Computed values

GdRe4Si2 in Pnnm by r²SCAN → number of 3p electrons per silicon atom in filled states 2.9, DOS-weighted average of E − EF over occupied Si 3p states -4.17 eV
SrCoAgP in P4/nmm by r²SCAN → net magnetization 0.0 μB per atom
HfVAs in Pnma by r²SCAN → avg. Bader charge (Hf) 1.31 e, avg. Bader charge (V) 0.50 e, avg. Bader charge (As) -1.81 e
Ca3Ag2InAl6 in R-3m by r²SCAN → mean atomic volume 21 Å3/atom